{"compound": "electron-attachment-induced C2H4 loss from gas-phase GeCl2(C2H4) giving GeCl2⁻", "method": "r2SCAN-D4//ωB97X-D3(BJ)", "remark": "not checked against measurements", "thermochemical onset at 0 K [eV]": -1.23}